DFT results

Q: What does DFT-LDA give for the VCr(111) surface (space group Fd-3m) (t_film = 10.0 Å)?
A: The work function φ is 4.1 eV.

Q: What does DFT (PBEsol) give for the (010) surface of Y3RhNi (space group P21/m) (7.9 Å film)?
A: The work function φ is 3.1 eV.

Task: estimate the DFT-LDA result for the Ba2PtPd(010) surface (space group P21/m) (t_film = 6.9 Å).
Answer: work function φ 2.9 eV

Q: What does HSE06 hybrid DFT give for the WPd4(10-11) surface (space group R-3m) (t_film = 9.5 Å)?
A: The work function φ is 4.7 eV.

Task: estimate the HSE06 hybrid DFT result for the IrNi5Zn4(101) surface (space group P4/mmm) (t_film = 10.4 Å).
Answer: work function φ 4.2 eV

Task: estimate the r2SCAN meta-GGA result for the Ti2CSb(10-10) surface (space group P63/mmc) (t_film = 5.6 Å).
Answer: work function φ 3.2 eV

Task: estimate the r2SCAN meta-GGA result for the V7W6(10-11) surface (space group R-3m) (t_film = 12.6 Å).
Answer: work function φ 4.3 eV

Task: estimate the r²SCAN+rVV10 result for the Zr4FeGa(110) surface (space group P4/mcc) (t_film = 9.1 Å).
Answer: work function φ 3.2 eV

Task: estimate the BEEF-vdW result for the LiZrPtGa(110) surface (space group F-43m) (t_film = 11.1 Å).
Answer: work function φ 3.4 eV

Q: What does DFT (PBEsol) give for a sheet of GeTiTe3?
A: The work function φ is 4.5 eV.

Q: What does DFT (PBEsol) give for the Rb4IrO4(100) surface (space group I4/m) (t_film = 16.3 Å) (remark: not the ground state)?
A: The work function φ is 1.6 eV.

Task: estimate the MS-PBEl result for the MnNiN2(110) surface (space group I-42d) (t_film = 9.0 Å).
Answer: work function φ 4.8 eV

Task: estimate the HSE06 hybrid DFT result for the PdNi5(10-10) surface (space group P-3m1) (t_film = 4.4 Å) (remark: doubtful: the cells may be in different spin or electronic states, so their differences needn't come from the stated change).
Answer: work function φ 4.4 eV

Q: What does DFT-LDA give for a (100) slab of Sc5SiSe4 (~9 Å slab cut parallel to the {310} planes of the cubic parent structure)?
A: The work function φ is 3.5 eV.

Task: estimate the HSE06 hybrid DFT result for the FeB-type ZrGe(001) surface (t_film = 5.4 Å).
Answer: work function φ 4.0 eV

Task: estimate the DFT (PBEsol) result for the Ni2ZrGe2(100) surface (space group I4/mmm) (t_film = 3.8 Å).
Answer: work function φ 4.5 eV

Task: estimate the r2SCAN meta-GGA result for a (0001) slab of NbNi3 (thickness ≈ 13 Å, V substituted for the outermost Nb) (remark: doubtful).
Answer: work function φ 5.0 eV

Task: estimate the r2SCAN meta-GGA result for the TaGeSb(100) surface (space group P4/nmm) (t_film = 7.4 Å).
Answer: work function φ 4.5 eV

Task: estimate the DFT-LDA result for a (110) slab of Ca3Ga4Si2 (slab thickness of about 8 Å, surface indexed in the ordered cell).
Answer: work function φ 4.2 eV

Q: What does r2SCAN meta-GGA give for the Y2IrNi(010) surface (space group Amm2) (t_film = 3.9 Å)?
A: The work function φ is 2.9 eV.

Task: estimate the HSE06 hybrid DFT result for the MgZrPdAg(110) surface (space group F-43m) (t_film = 9.3 Å).
Answer: work function φ 3.8 eV

Task: estimate the r²SCAN+rVV10 result for the Fe2Ni5(110) surface (space group C2/c) (t_film = 8.0 Å).
Answer: work function φ 4.6 eV

Q: What does rVV10 give for a two-dimensional (2D) nanosheet of Ta2CrSe6 (space group C2/m) (2L)?
A: The work function φ is 5.0 eV.

Q: What does r²SCAN+SOC give for the SrRuGe3(100) surface (space group I4mm) (t_film = 6.6 Å)?
A: The work function φ is 3.9 eV.